Calculated properties

Within r2SCAN on HSE06 geometries, the W(Hf) defect in baddeleyite-type HfO2 (charge -1, spin 3/2, about C1 symmetry, nucleus: O with 2 Hf at 2.03 to 2.11 Å and 1 W at 2.11 Å, 2.11 Å from the atom with the most spin) (remark: in a test radical the isotropic part was over 25% off the all-electron value) is found to have a Fermi contact hyperfine coupling a_iso of ¹⁷O of -1.16 MHz and an anisotropic part b of the ¹⁷O hyperfine interaction (A∥ = a_iso + 2b) of 1.16 MHz. Within PBEsol on HSE06 geometries, Ga on Si's site next to interstitial H in alpha-quartz SiO2 (P3221) (charge -1, spin 1/2, about C1 symmetry, nucleus: O with 2 Si at 1.60 Å, 2.89 Å from the atom with the most spin) (remark: this charge is never the stable one) is found to have a Fermi contact hyperfine coupling a_iso of ¹⁷O of -75.1 MHz, an anisotropic part b of the ¹⁷O hyperfine interaction (A∥ = a_iso + 2b) of -7.22 MHz, a ¹⁷O nuclear quadrupole coupling e²Qq/h of -5.43 MHz and a spin density integrated over the atom's Voronoi cell of 0.090 electrons.